First-principles data

compound & case & method & remark & result \\
\hline
amorphous HfO2 with 6.7 OH per nm² & reaction O-H* + Hf(OtBu)4 → O-Hf(OtBu)3* + tBuOH (Hf(OtBu)4 = tetrakis(tert-butoxo)hafnium) at a full inhibitor layer of acetylacetone (enol) (bound by Hacac + OH* → C5H7O2* + H2O; 3.3 per nm²), less one molecule per cell,, 1.19 nm² cell, gas at 10 Pa & transition-state theory on HSE06-D3(BJ)//r²SCAN+rVV10 & not checked against measurements; a surface atom is drawn up, over an unknown barrier; an unconfirmed saddle; crowded by its periodic images; one patch of a glass that a learned potential made; with estimated vibrations & Arrhenius activation energy at 250 °C, relative to the adsorbed state 1.93 eV; log10 of the first-order rate constant for reaction of the adsorbed species, in s⁻¹, at 250 °C -9.8 \\
bare W(110) surface & reaction MoCp2H2 → MoH(C5H5)2* + H* (MoCp2H2 = bis(cyclopentadienyl)dihydridomolybdenum) at a full inhibitor layer of acetic acid (bound by AcOH → C2H3O2* + ½ H2; 7.4 per nm²), 1.48 nm² cell, gas at 10 Pa & transition-state theory on r²SCAN+rVV10 & not checked against measurements; from a constrained structure, not a true saddle; the inhibitors move aside, over an unknown barrier; with estimated vibrations & Arrhenius activation energy at 250 °C, relative to the adsorbed state 5.25 eV; log10 of the attempt frequency for reaction from the adsorbed state in s⁻¹ at 250 °C 12.2; log10 of the first-order rate constant for reaction of the adsorbed species, in s⁻¹, at 250 °C -38.3; log10 of the reaction probability at 250 °C -51.5 \\
amorphous SiO2 dried to 1.4 free OH per nm², with strained Si atoms exposed & reaction [C4H9S]* + MoCl5 → Cl* + [C4H9S]MoCl4 at a full inhibitor layer of butanethiol (bound by BuSH → C4H9S* + H*; 0.7 per nm²), 1.45 nm² cell, gas at 10 Pa & transition-state theory on optB88-vdW//r²SCAN+rVV10 & not checked against measurements; an unconfirmed saddle; one patch of a glass that a learned potential made; the slab has a lower form; with estimated vibrations & Arrhenius activation energy at 400 °C, relative to the adsorbed state 0.98 eV; log10 of the first-order rate constant for reaction of the adsorbed species, in s⁻¹, at 400 °C 5.9; log10 of the back-reaction rate constant in s⁻¹ at 400 °C 5.6; log10 of the reaction probability at 400 °C -5.8 \\
amorphous Si3N4 with 4.3 NH2 and 4.3 NH per nm² & reaction N-H* + Ru(cymene)(chd) → N-Ru(cymene)(chd·H)* (Ru(cymene)(chd) = (1,3-cyclohexadiene)(p-cymene)ruthenium), 1.16 nm² cell, gas at 10 Pa & transition-state theory on r²SCAN+rVV10 & this method missed its lab check on sticking probabilities; a lower path may exist; crowded by its periodic images; its edge-sharing tetrahedra may be unusually reactive; one patch of a glass that a learned potential made; the slab has a lower form & Arrhenius activation energy at 250 °C, relative to the adsorbed state 1.56 eV; log10 of the attempt frequency for reaction from the adsorbed state in s⁻¹ at 250 °C 13.6; log10 of the first-order rate constant for reaction of the adsorbed species, in s⁻¹, at 250 °C -1.4; log10 of the back-reaction rate constant in s⁻¹ at 250 °C 7.0; log10 of the forward turnover frequency in s⁻¹ at 250 °C, neglecting the reverse reaction -6.7 \\
amorphous Al2O3 with 7.2 F per nm² & reaction F* + SiMe3(NMe2) → NMe2* + SiMe3F (SiMe3(NMe2) = (dimethylamino)trimethylsilane), 1.11 nm² cell, gas at 10 Pa & transition-state theory on ωB97M-V//r²SCAN+rVV10 & r2SCAN+rVV10 missed its lab check on sticking probabilities; one patch of a glass that a learned potential made; other bonds change too; the slab has a lower form & Arrhenius activation energy at 250 °C, relative to the adsorbed state 1.92 eV; log10 of the first-order rate constant for reaction of the adsorbed species, in s⁻¹, at 250 °C -5.2; log10 of the back-reaction rate constant in s⁻¹ at 250 °C 7.2; log10 of the reaction probability at 250 °C -7.4 \\
clean TiN(100) surface & reaction [CHO2]* + MoCl5 → Cl* + [CHO2]MoCl4* at a full inhibitor layer of HCOOH (bound by HCOOH → CHO2* + ½ H2; 5.6 per nm²), 1.78 nm² cell, gas at 10 Pa & transition-state theory on rev-vdW-DF2//r²SCAN+rVV10 & not checked against measurements; each molecule is taken to wait as the bound ion; from a constrained structure, not a true saddle; the adsorbed precursor is ionized, so this holds only at about one per cell; with estimated vibrations & Arrhenius activation energy at 400 °C, relative to the adsorbed state 1.22 eV; log10 of the first-order rate constant for reaction of the adsorbed species, in s⁻¹, at 400 °C 2.2; log10 of the forward turnover frequency in s⁻¹ at 400 °C, neglecting the reverse reaction -3.3 \\
amorphous MoO3, OH coverage 4.1 nm⁻² (native MoOx model) & reaction O-H* + Ru(EtCp)(NC4H4) → O-Ru(EtCp)* + pyrrole (Ru(EtCp)(NC4H4) = (ethylcyclopentadienyl)(pyrrolyl)ruthenium), 1.46 nm² cell, gas at 10 Pa & transition-state theory on HSE06-D3(BJ)//r²SCAN+rVV10 & r2SCAN+rVV10 missed its lab check on sticking probabilities; an upper limit; from a constrained structure, not a true saddle; one patch of a glass that a learned potential made; with estimated vibrations & Arrhenius activation energy at 250 °C, relative to the adsorbed state 1.08 eV; log10 of the first-order rate constant for reaction of the adsorbed species, in s⁻¹, at 250 °C 2.2; log10 of the reaction probability at 250 °C -4.0 \\
bare Cu(111) surface & reaction HfCp(NMe2)3 → C11H22HfN3* + H* (by C-H scission; HfCp(NMe2)3 = (cyclopentadienyl)tris(dimethylamido)hafnium) at a full inhibitor layer of ethanol (bound by EtOH → C2H5O* + ½ H2; 4.7 per nm²), 1.48 nm² cell, gas at 10 Pa & transition-state theory on r²SCAN+rVV10 & not checked against measurements; the inhibitors move aside, over an unknown barrier; with estimated vibrations & Arrhenius activation energy at 250 °C, relative to the adsorbed state 1.10 eV; log10 of the attempt frequency for reaction from the adsorbed state in s⁻¹ at 250 °C 12.7; log10 of the first-order rate constant for reaction of the adsorbed species, in s⁻¹, at 250 °C 2.1; log10 of the reaction probability at 250 °C -12.6 \\
bare Mo(110) surface & reaction MoO2Cl2 → MoO2Cl* + Cl* at a full inhibitor layer of chlorotrimethylsilane (bound by SiMe3Cl → SiC3H9* + Cl*; 2.0 per nm²), 1.54 nm² cell, gas at 10 Pa & transition-state theory on rev-vdW-DF2//r²SCAN+rVV10 & not checked against measurements; an unconfirmed saddle; the inhibitors move aside, over an unknown barrier; with estimated vibrations & Arrhenius activation energy at 400 °C, relative to the adsorbed state 0.21 eV; log10 of the first-order rate constant for reaction of the adsorbed species, in s⁻¹, at 400 °C 11.7; log10 of the back-reaction rate constant in s⁻¹ at 400 °C 9.9; log10 of the forward turnover frequency in s⁻¹ at 400 °C, neglecting the reverse reaction 4.2 \\
a-TiO2 with a surface OH coverage of 4.1 per nm² & reaction O-H* + MoO2Cl2 → O-MoO2Cl* + HCl at a full inhibitor layer of aniline (bound by aniline + OH* → C6H6N* + H2O; 2.7 per nm²), 1.46 nm² cell, gas at 10 Pa & transition-state theory on HSE06-D3(BJ)//r²SCAN+rVV10 & not checked against measurements; one patch of a glass that a learned potential made; with estimated vibrations & Arrhenius activation energy at 400 °C, relative to the adsorbed state 0.32 eV; log10 of the first-order rate constant for reaction of the adsorbed species, in s⁻¹, at 400 °C 10.8; log10 of the back-reaction rate constant in s⁻¹ at 400 °C 12.1; Arrhenius activation energy for product desorption into the gas phase at 400 °C 0.43 eV; log10 of the desorption rate constant of the gaseous product in s⁻¹ at 400 °C 11.8; log10 of the reaction probability at 400 °C 0.0 \\
bare Ru(0001) surface & reaction Ru(tmm)(CO)3 → C7H5O3Ru* + H* (by C-H scission; Ru(tmm)(CO)3 = tricarbonyl(trimethylenemethane)ruthenium) at a full inhibitor layer of ethanethiol (bound by EtSH → C2H5S* + ½ H2; 6.3 per nm²), less one molecule per cell,, 1.57 nm² cell, gas at 10 Pa & transition-state theory on r²SCAN+rVV10 & not checked against measurements; an unconfirmed saddle; the inhibitors move aside, over an unknown barrier; with estimated vibrations & Arrhenius activation energy at 250 °C, relative to the adsorbed state 2.09 eV; log10 of the attempt frequency for reaction from the adsorbed state in s⁻¹ at 250 °C 12.5; log10 of the first-order rate constant for reaction of the adsorbed species, in s⁻¹, at 250 °C -7.7; log10 of the back-reaction rate constant in s⁻¹ at 250 °C 0.8; log10 of the reaction probability at 250 °C -21.3 \\
H-terminated Si(100)-(2×1), one H per surface dimer atom & reaction MoO2Br2 → MoOBr2(H)* + O* (in which its Mo-O bond parts, with what it took from the surface in brackets), 1.18 nm² cell, gas at 10 Pa & transition-state theory on optB88-vdW//r²SCAN+rVV10 & r2SCAN+rVV10 missed its lab check on sticking probabilities & Arrhenius activation energy at 250 °C, relative to the adsorbed state 0.86 eV; log10 of the first-order rate constant for reaction of the adsorbed species, in s⁻¹, at 250 °C 3.5; log10 of the back-reaction rate constant in s⁻¹ at 250 °C -3.6; log10 of the reaction probability at 250 °C -9.1 \\